Calculated properties

[PBEsol ΔSCF on r2SCAN+rVV10 geometries] pristine Ir(111), O atom (bonded to Ru, and to Ir of the surface; one of 3 alike) of intact adsorbed RuO4, adsorbed at a surface density of 0.98 × 10¹⁴ per cm² (remark: not checked against measurements; at best metastable, as a reacted form is lower): O 1s binding energy shift relative to O bonded to Ru in gas-phase RuO4 (work function of the adsorbate-free surface added) = -4.35 eV
[a collision-limit estimate on ωB97M(2)//PBE0-D3(BJ)] gas-phase reaction Ge(SiH3)4 → Ge(SiH3)3 + SiH3 (remark: not checked against measurements): log10 of an upper bound on the high-pressure rate constant in s⁻¹ at 200 °C = -13.4, log10 of an upper bound on the high-pressure rate constant in s⁻¹ at 300 °C = -7.8, log10 of an upper bound on the high-pressure rate constant in s⁻¹ at 400 °C = -3.8
[optB88-vdW//r2SCAN+rVV10] bare Cu(111) surface, reaction [C6H6N]* + RuCp2 → C5H5* + [C6H6N]Ru(C5H5) (RuCp2 = bis(cyclopentadienyl)ruthenium) at a full inhibitor layer of aniline (bound by aniline → C6H6N* + ½ H2; 5.4 per nm²), less one molecule per cell,, surface cell area 1.48 nm² (remark: not checked against measurements; a higher saddle may lie on the way; a lower path may exist; an inhibitor lifts off the surface, over an unknown barrier; from a constrained structure, not a true saddle): saddle-point energy relative to the isolated reactants = 3.36 eV, barrier height measured from the adsorbed state = 4.11 eV
[transition-state theory on rev-vdW-DF2//r2SCAN+rVV10 (no better than guessing on published processes)] pristine W(110) compared with an amorphous Si3N4 surface carrying 4.3 NH2 and 4.3 NH groups per nm², initial uptake of Mo(CO)6 after the inhibitor bis(dimethylamino)dimethylsilane (100 Pa; a layer with a one-molecule gap in each cell wherever it stays), under 10 Pa of precursor (remark: this method missed its lab check on sticking probabilities; first steps on ideal surfaces, not a film's selectivity; one patch of a glass that a learned potential made; the slab has a lower form; this approach missed its lab check on selectivity; uptake on W(110) may be too high): log10 of the uptake rate ratio of W(110) to Si3N4 at 150 °C = 13.2, log10 of the uptake rate ratio of W(110) to Si3N4 at 250 °C = 11.5, log10 of the uptake rate ratio of W(110) to Si3N4 at 350 °C = 10.3
[rev-vdW-DF2] titanium atom replacing molybdenum in a free-standing 2H-MoTe2 monolayer (remark: a lower bound, as the guest's own compounds aren't counted; not checked against measurements): defect formation energy in the neutral charge state, Mo-rich limit, hcp Ti reference = -0.44 eV, defect formation energy in the neutral charge state, Te-rich limit, hcp Ti reference = -0.97 eV
[r²SCAN] amorphous indium gallium zinc oxide with an atomic ratio of In:Ga:Zn = 1:2:1, O atom (bonded to 1 In, 1 Ga and 1 Zn; 2.84 Å from the defect) at an O vacancy (charge +2; the missing O was bonded to 2 Ga and 1 Zn; nearest metals Zn at 2.1 Å, Ga at 2.7 Å, Ga at 2.9 Å, Ga at 3.3 Å and Ga at 3.3 Å) (remark: such values missed their lab check; a learned potential made the glass; includes a lasting rearrangement of the glass): ¹⁷O quadrupolar coupling constant C_Q = 5.34 MHz, asymmetry parameter η of the electric field gradient tensor = 0.08
[optB88-vdW//r2SCAN+rVV10] beta-Si3N4 (0001) with 6.0 OH and 6.0 NH groups per nm², reaction O-H* + Ru(tmm)(CO)3 → O-Ru(CO)3(tmm·H)* (Ru(tmm)(CO)3 = tricarbonyl(trimethylenemethane)ruthenium), surface cell area 1.50 nm² (remark: r2SCAN+rVV10 missed its lab check on barriers; a lower path may exist; the slab has a lower form): barrier height measured from the adsorbed state = 1.38 eV, saddle-point energy relative to the isolated reactants = 0.68 eV
[LAK on r2SCAN geometries] amorphous In-Ga oxide (In:Ga = 1:2), O atom (bonded to 1 In and 2 Ga; 3.98 Å from the defect) at interstitial H (charge +1; as a hydroxyl; nearest metals Ga at 2.5 Å, Ga at 2.5 Å, Ga at 2.7 Å, Ga at 3.3 Å and Ga at 3.5 Å) (remark: such values missed their lab check; a learned potential made the glass): ¹⁷O quadrupolar coupling constant C_Q = 4.54 MHz